compound & method & remark & 0 K thermochemical limit for the reaction [eV] \\
\hline
gas-phase DEA reaction e⁻ + PdH → Pd⁻ + H & CCSD(T)//ωB97X-D3(BJ) & not checked against measurements & 1.79 \\
gas-phase negative ion formation via e⁻ + RuO$_2$F → RuOF⁻ + O & r2SCAN-D4//ωB97X-D3(BJ) & not checked against measurements; a ground state's spin is unsure & 3.21 \\